Calculated properties

We ran HSE06+D3(BJ) on AlGaMgO4 [R3m] and found that its calculated largest gap near E_F is 4.435 eV and its calculated E_LUMO − E_HOMO is 4.435 eV. When the rh-indium oxide (0001) surface (9.7 Å thick layer) is calculated with PBEsol, the surface energy per unit area is 1.2 J m-2.